{"compound": "cubic Sc₄C₃", "space_group": "#220", "method": "a model fitted to full electron-phonon transport (PBEsol, on bands fitted to HSE06's, with spin-orbit coupling)", "peak p-type power factor (PF) [μW/(cm K²)]": 30}